Calculated properties

CrVO3 (R3c) by Boltzmann equation in r2SCAN+U (remark: without scattering by spins) -> κ_lat anisotropy (most conductive over least conductive direction) at room temperature calculated with r2SCAN+U 1.1, lowest directional κL at room temperature (r²SCAN+U) 28.04 W/mK, directionally averaged κL at room temperature (BTE, r2SCAN+U) 28.97 W/mK
Ni21Ge2B6 (Fm-3m) by Meep, on r2SCAN -> contrast for dense lines and spaces on the mask 94.4 %, best focus (BF) difference between two pitches on the photomask 8.8 nm
Ba3O2Cl (C2/m) by r²SCAN (remark: the magnetic order is undecided) -> maximum atomic magnetic moment μ_max 0.02 μ_B, magnetization 0.03 T, absolute value of the spin polarization at EF 13 %
Hf3ZnO (Cmcm) by Ziman's formula (on r2SCAN's electron-phonon coupling, with PBEsol's spin-orbit correction) -> d ln ρe-ph/dT at room temperature (r2SCAN, SOC-corrected where applicable) 0.360 % per K
YCr2SbO8 (P21) by r2SCAN+U -> G-modulus 34 GPa, Young's modulus of elasticity 90 GPa
CaO3 (Aea2) by Boltzmann equation in r2SCAN -> off-diagonal share of the lattice thermal conductivity at room temperature from r2SCAN Boltzmann transport 13.38 %, κph anisotropy ratio (max/min, 300 K, r2SCAN-BTE) 1.14, worst-direction phonon thermal conductivity kph at room temperature (Boltzmann transport, r2SCAN) 2.76 W/mK, r2SCAN BTE mode-averaged phonon linewidth normalized by frequency at room temperature 5.71 %, orientationally averaged κ_lat at room temperature from r2SCAN 3 W/mK
NdCdAsO (P4/nmm) by r2SCAN+rVV10 -> lattice thermal conductivity along the most conductive direction at room temperature (BTE, r2SCAN) 4.80 W/mK
TiIrGe (Pnma) by PBEsol -> ω_log 14.3 meV, London penetration depth λL in the clean limit 101 nm, superconducting coherence length in the clean limit 27 nm, Fermi-surface variation of the superconducting energy gap Δ 28 %, product λ⟨ω²⟩ of EPC constant and mean square phonon frequency 257 meV²